Calculated properties

ordered HfTa$_{1.5}$Nb$_{1.5}$C$_4$ (C2/m, monoclinic), point defect N$_\text{C}$ (next to 1 Hf, 2 Nb and 3 Ta), 12.5% N by HSE → N(E) within ~0.4 eV of E$_F$ 0.236 states/eV per atom
Ca2LaIn9 (P4/mmm) by GGA-PBEsol → N(E) within ~0.4 eV of E$_F$ 0.496 states/eV per atom